Calculated properties

Calculations on ZrCu2In(110) (#225) (9.0 Å film) with vdW-DF-cx yield an electronic density of states near the Fermi level (within about 0.2 eV) of 0.502 states/eV per atom.